Simulation summary

Compound	Symmetry	Method	Result
Cl8MnPb2Sr	P2/m	r²SCAN+U+rVV10	Mn-projected spin moment magnitude from a calculation with spin-orbit coupling 4.51 Bohr magnetons
F9Hg2KRb3	P-3m1	r²SCAN	Hg-projected spin moment magnitude from a calculation with spin-orbit coupling 0.17 Bohr magnetons; total spin moment M_spin with spin–orbit coupling (SOC) 0.97 μB per formula unit
Ac3N8NpP2	P-3m1	r²SCAN	Np-projected spin moment magnitude from a calculation with spin-orbit coupling 1.76 Bohr magnetons
IrPtTi2	Cmmm	r²SCAN	Ti-projected spin moment magnitude from a calculation with spin-orbit coupling 0.41 Bohr magnetons
BrClHU	R3m	r²SCAN+rVV10	U-projected spin moment magnitude from a calculation with spin-orbit coupling 2.18 Bohr magnetons
Ir2MgSr2	Immm	r²SCAN	Ir-projected spin moment magnitude from a calculation with spin-orbit coupling 0.22 Bohr magnetons; total spin moment M_spin with spin–orbit coupling (SOC) 0.42 μB per formula unit
K2Se6TiU2	C2/m	r²SCAN+rVV10	U-projected spin moment magnitude from a calculation with spin-orbit coupling 2.12 Bohr magnetons; Ti-projected spin moment magnitude from a calculation with spin-orbit coupling 1.08 Bohr magnetons; total spin moment M_spin with spin–orbit coupling (SOC) 5.78 μB per formula unit
CuF6Os	P-1	r²SCAN+U	Cu-projected spin moment magnitude from a calculation with spin-orbit coupling 0.66 Bohr magnetons; Os-projected spin moment magnitude from a calculation with spin-orbit coupling 0.99 Bohr magnetons
Cl6Rb2U	C2/m	r²SCAN+U	U-projected spin moment magnitude from a calculation with spin-orbit coupling 1.77 Bohr magnetons; total spin moment M_spin with spin–orbit coupling (SOC) 1.90 μB per formula unit
GeK2NpSe4	P2/m	r²SCAN+rVV10	Np-projected spin moment magnitude from a calculation with spin-orbit coupling 2.91 Bohr magnetons
GdO19Ta7	P-6c2	r²SCAN	Gd-projected spin moment magnitude from a calculation with spin-orbit coupling 6.87 Bohr magnetons; total spin moment M_spin with spin–orbit coupling (SOC) 6.97 μB per formula unit
Au3Pd4V2	C2/m	r²SCAN	V-projected spin moment magnitude from a calculation with spin-orbit coupling 1.96 Bohr magnetons
Hf3Fe8Ga	R3m	r²SCAN	Hf-projected spin moment magnitude from a calculation with spin-orbit coupling 0.54 Bohr magnetons; Fe-projected spin moment magnitude from a calculation with spin-orbit coupling 2.40 Bohr magnetons; total spin moment M_spin with spin–orbit coupling (SOC) 15.24 μB per formula unit
Ag2CrTe6V2	C2/m	r²SCAN+rVV10	Cr-projected spin moment magnitude from a calculation with spin-orbit coupling 3.20 Bohr magnetons; V-projected spin moment magnitude from a calculation with spin-orbit coupling 2.03 Bohr magnetons; Te-projected spin moment magnitude from a calculation with spin-orbit coupling 0.14 Bohr magnetons; total spin moment M_spin with spin–orbit coupling (SOC) 6.81 μB per formula unit
FeIF3	P21/c	r²SCAN+U	Fe-projected spin moment magnitude from a calculation with spin-orbit coupling 3.87 Bohr magnetons
Br4Cs2CuI2	I4/mmm	r²SCAN+rVV10	Cu-projected spin moment magnitude from a calculation with spin-orbit coupling 0.44 Bohr magnetons; total spin moment M_spin with spin–orbit coupling (SOC) 0.99 μB per formula unit
FrGdSe2	R-3m	r²SCAN+rVV10	Gd-projected spin moment magnitude from a calculation with spin-orbit coupling 6.96 Bohr magnetons
Cl8H2MoTl	P-1	r²SCAN+U+rVV10	Mo-projected spin moment magnitude from a calculation with spin-orbit coupling 0.77 Bohr magnetons; total spin moment M_spin with spin–orbit coupling (SOC) 1.00 μB per formula unit
NiPd2Pt6	C2/m	r²SCAN	Ni-projected spin moment magnitude from a calculation with spin-orbit coupling 1.09 Bohr magnetons; Pd-projected spin moment magnitude from a calculation with spin-orbit coupling 0.14 Bohr magnetons; Pt-projected spin moment magnitude from a calculation with spin-orbit coupling 0.22 Bohr magnetons; total spin moment M_spin with spin–orbit coupling (SOC) 2.57 μB per formula unit
MnRhSb	F-43m	r²SCAN	Mn-projected spin moment magnitude from a calculation with spin-orbit coupling 3.94 Bohr magnetons; total spin moment M_spin with spin–orbit coupling (SOC) 3.69 μB per formula unit
CuNpO6Pb2	C2/m	r²SCAN	Cu-projected spin moment magnitude from a calculation with spin-orbit coupling 0.63 Bohr magnetons; Np-projected spin moment magnitude from a calculation with spin-orbit coupling 0.94 Bohr magnetons
O4TaV	P2/c	r²SCAN+U	V-projected spin moment magnitude from a calculation with spin-orbit coupling 1.53 Bohr magnetons
CmHBr2	P63/mmc	r²SCAN+rVV10	abs(m_s) on Cm (SOC) 6.12 Bohr magnetons
Br6In2Pa	P21/c	r²SCAN+rVV10	Pa-projected spin moment magnitude from a calculation with spin-orbit coupling 0.89 Bohr magnetons; total spin moment M_spin with spin–orbit coupling (SOC) 0.94 μB per formula unit